formula & case & functional & remark & infrared intensity (per cell, field normal to the surface) [km/mol] \\
\hline
α-cristobalite SiO2(101) with 4.9 NH2 per nm² & band of the rock of CH3 bonded to N (mixed with the rock of CH3 bonded to C; the lower in wavenumber of 2 such; 5 modes per cell) at the reacting site after the step N-H* + Hf(NEtMe)4 → N-Hf(NEtMe)3* + HNEtMe, 1.6 nm² cell & rev-vdW-DF2 & not checked against measurements; one of several forms of this termination; the product may have lower forms & 5.9 \\